We ran r2SCAN meta-GGA on one additional Br atom incorporated in an amorphous Ti37Al27C36 matrix (in one cell, at the highest saddle of the easiest endless path, with nearby atoms Ti 2.43, Al 2.45, Al 2.52, Ti 2.77 Å away) (remark: a learned potential made the glass) and found that its approximate partial volume of Br is 25.0 Å^3 and its largest displacement of any host atom (here Al) is 1.22 angstrom.